Computed values

YRh2Si2 (I4/mmm) by r²SCAN, from the Fermi surface -> direction-averaged plasma frequency 4.34 eV
La2Cu3Zn2 (Cmcm) by r²SCAN, from the Fermi surface -> direction-averaged plasma frequency 3.41 eV
NdMn4Al8 (I4/mmm) by r²SCAN, from the Fermi surface -> direction-averaged plasma frequency 2.50 eV
SrCu5Al7 (Imm2) by r²SCAN, from the Fermi surface -> direction-averaged plasma frequency 5.05 eV